Ga₆Zr₁₀C (P-31m, #162), Ti replacing Zr (TiZr) (site 3 of 3), 10% Ti | DFT-PBEsol | density of states within about 0.4 eV of the Fermi level: 0.845 states/eV per atom
MoTi₄(100) surface (I4/m, #87), 3.6 Å film | DFT-PBEsol | work function: 3.8 eV